LDA+U gives SrMn2O3 (Cmmm) a density of states within about 0.2 eV of the Fermi level of 0.290 states/eV per atom, a spin polarisation near the Fermi level of -19.71 % and a largest spin moment on one atom of 4.137 μB.
DFT (PBEsol) gives hexagonal Co2Ge (P63/mmc) a density of states within about 0.2 eV of the Fermi level of 1.056 states/eV per atom.
DFT (PBE) predicts that IrCoNiAl (F-43m) has a density of states within about 0.2 eV of the Fermi level of 0.780 states/eV per atom, a mean Fermi velocity of 2.509 10⁵ m/s, a spin polarisation near the Fermi level of -57.82 %, a largest spin moment on one atom of 1.311 μB, a Drude plasma energy (mean over directions) of 4.383 eV and a resistivity times mean free path, ρλ (mean over directions) of 11.42 10⁻¹⁶ Ω m².
RPBE gives RuAg (P-6m2) a density of states within about 0.2 eV of the Fermi level of 1.023 states/eV per atom, a spin polarisation near the Fermi level of -0.31 % and a largest spin moment on one atom of 1.166 μB.